Computed values

When a nearest-neighbor O_P–V_Ga pair in zinc-blende GaP (charge -2, C3v symmetry) is calculated with HSE06 at r2SCAN's lattice (remark: the cell may be too small), the mean bond length d_O–Ga from the defect O to its 3 nearest Ga atoms (64-atom host supercell, 1×1×1 k-mesh) is 1.996 angstrom.
When a nearest-neighbor O_N–Sn_Ga pair in wurtzite GaN (charge 0, Cs symmetry) is calculated with RPBE at r2SCAN's lattice, the mean separation of the defect's oxygen atom from 3 neighbouring gallium atoms is 1.914 angstrom.